Calculated properties

Calculations on Nb6InPb (Pm-3) with PET-MAD-S 1.6 (machine-learned potential) yield a cell volume per atom of 19.0 A^3/atom.

With r2SCAN+rVV10, we obtain for selenium at the sulfur position in V5S4 (I4/m) (on 1 of 12 sublattice sites) (remark: doubtful: it includes the strain energy of another functional's geometry) a substitution energy E_sub of 0.90 eV.

With HSE06@PBE, we obtain for Li2BaSrF6 (P4/mmm) a theoretical largest eigenvalue gap in the neighborhood of the Fermi level of 9.002 eV and a theoretical energy of the lowest unoccupied state relative to the highest occupied state of 9.002 eV.

With GGA-PBEsol, we obtain for S substituting for P in WP (P-6m2) (5.56% S) a DOS within ~0.4 eV of EF of 0.372 states/eV per atom.

Calculations on a (111)-oriented L12 Fe3Pd surface (d_slab = 8.6 Å) with GGA-PBE yield a magnetic moment of 2.21 μB/atom.

Calculations on a neutral boron antisite on the ruthenium site in orthorhombic RuB2 (24-atom host supercell) with DFT-LDA yield a DOS within ~0.4 eV of EF of 0.248 states/eV per atom.

With GGA-PBEsol, we obtain for oxygen at the nitrogen position (next to 2 Hf and 4 Zr) in ordered Hf0.5Zr0.5N (C2/m) (x_O = 12.5%) a DOS within ~0.4 eV of EF of 0.308 states/eV per atom.

With DFT-LDA, we obtain for a (0001) slab of quartz (SiO2) (P3121) (d_slab = 10.9 Å) an electron affinity (EA) of 4.96 eV. Experimentally, SiO2 (phase not stated) has an electron affinity of 0.9 eV.